First-principles data

trigonal Fe7Al2 (P-3m1), biaxially strained by +1.2% in the (0001) plane / r2SCAN / atomic volume 12.3 Å³/atom
rhombohedral Cu3S2 (R32) / LDA / atomic volume 14.2 Å³/atom